rhombohedral LaAlO3 (R-3c), interstitial Zn by the study of a defect (r2SCAN, against HSE06's band edges) → defect's formation energy in mid-gap, under the growth that favours it 5.75 eV, interstitial's formation energy in mid-gap, from its element 5.75 eV
ordered Cd$_{0.5}$Zn$_{0.5}$S (P-4m2), point defect $\mathrm{P_{S}}$ by the study of a defect (r2SCAN, against HSE06's band edges, with one trapped carrier's self-interaction removed) → defect's formation energy in mid-gap, under the growth that favours it 1.00 eV
aluminium tantalate (C2/m), point defect $\mathrm{Na_{i}}$ by the study of a defect (r2SCAN, against HSE06's band edges, with one trapped carrier's self-interaction removed) → defect's formation energy in mid-gap, under the growth that favours it -0.84 eV, interstitial's formation energy in mid-gap, from its element -2.36 eV
magnesia, point defect $\mathrm{Na_{Mg}}$ by the study of a defect (r2SCAN, against HSE06's band edges, with one trapped carrier's self-interaction removed) → defect's formation energy in mid-gap, under the growth that favours it -0.68 eV
2H-SiC (P63mc), Rh on Si's site by the study of a defect (r2SCAN, against HSE06's band edges) → defect's formation energy in mid-gap, under the growth that favours it 4.82 eV
BeZnGe2As4 (I-42m), interstitial Mg by the study of a defect (r2SCAN, against HSE06's band edges) → defect's formation energy in mid-gap, under the growth that favours it 1.70 eV, interstitial's formation energy in mid-gap, from its element 0.63 eV
beta-digallium triselenide (Cc), point defect $\mathrm{Zn_{Ga}}$ by the study of a defect (r2SCAN, against HSE06's band edges, with one trapped carrier's self-interaction removed) → defect's formation energy in mid-gap, under the growth that favours it 0.26 eV, defect's formation energy in mid-gap on its cheapest site, under the growth that favours it 0.26 eV
SiSeS (P2$_1$/c), point defect $\mathrm{K_{i}}$ by the study of a defect (r2SCAN+rVV10, against HSE06's band edges) → defect's formation energy in mid-gap, under the growth that favours it 1.39 eV, interstitial's formation energy in mid-gap, from its element -1.04 eV
Zr$_2$ON$_2$ (C2/m), point defect $\mathrm{Pb_{Zr}}$ by the study of a defect (r2SCAN, against HSE06's band edges) → defect's formation energy in mid-gap, under the growth that favours it 3.93 eV
magnesium fluoride (Pbcn), point defect $\mathrm{Ga_{i}}$ by the study of a defect (r2SCAN, against HSE06's band edges) → defect's formation energy in mid-gap, under the growth that favours it 3.04 eV, interstitial's formation energy in mid-gap, from its element 3.04 eV
ordered Cd$_{0.5}$Zn$_{0.5}$SiP$_2$ (I-4), point defect $\mathrm{Ga_{Si}}$ by the study of a defect (r2SCAN, against HSE06's band edges) → defect's formation energy in mid-gap, under the growth that favours it 0.37 eV
barium pentatitanate (P2$_1$/c), point defect $\mathrm{Na_{i}}$ by the study of a defect (r2SCAN, against HSE06's band edges, with one trapped carrier's self-interaction removed) → defect's formation energy in mid-gap, under the growth that favours it -1.11 eV, interstitial's formation energy in mid-gap, from its element -2.55 eV